{"compound": "free-standing α-Ga2O3(11-20) thin film (corundum, R-3c, 2 cation layers)", "system": "Miller indices referred to a 5.0 × 5.0 × 13.4 Å cell, clean surface", "method": "LDA on r²SCAN+rVV10 geometries", "remark": "not checked against measurements", "energy of the crystal that it was cut from relative to the bulk β (C2/m) phase [meV per cation]": -6.1}